| formula | space group | theory | rigidity modulus [GPa] | Young's modulus of elasticity [GPa] |
|---|---|---|---|---|
| SnGe2O6 | P42/mnm | DFT (r2SCAN) | 126 | 320 |
| Ti3CBi | Cmcm | DFT (r2SCAN) | 56 | 146 |
| CdSnGeAsP | P1 | DFT (r2SCAN) | 31 | 78.4 |
| TbTi4N6 | Cmcm | DFT (r2SCAN) | 159 | 391 |
| Ca5(BO3)3F | Cm | DFT (r2SCAN) | 37 | 97 |
| TiGeO4 | P-421m | DFT (r2SCAN) | 131 | 333 |
| Li4Al3Cr3Sb2O16 | Cm | r²SCAN+U | 99 | 249 |
| RbCaI3 | Pnma | DFT (r2SCAN) | 7 | 18 |